| crystal | space group | case | functional | remark | ideal shear strength (first maximum of the true stress) [GPa] |
|---|---|---|---|---|---|
| hafnium metal (Hf) | P6₃/mmc | shear plane (0001), shear direction [11̄00], remaining stresses zero | DFT-PBEsol | the same calculation in r2SCAN missed its lab check | 5.45 |